ThRu2 in Fd-3m; r²SCAN (remark: the magnetic order is undecided); largest atomic moment 0.24 μB; size of the spin polarisation at Fermi level 48 %
corundum-type V2O3 in R-3c; r2SCAN+rVV10; largest atomic moment 1.35 μB; magnetisation 0.00 T; vs measured: ordered moment = 1.2 μB (for V)
cubic NaHfOsH6 in F-43m, No. 216; r²SCAN; largest atomic moment 0.28 μB; magnetisation 0.12 T; size of the spin polarisation at Fermi level 62 %; lead of parallel spins over the best other order 19.8 meV per magnetic atom
CuTiS2 in R3m; r²SCAN (remark: the magnetic order is undecided); largest atomic moment 0.16 μB; magnetisation 0.04 T; size of the spin polarisation at Fermi level 20 %; lead of parallel spins over the best other order 1 meV per magnetic atom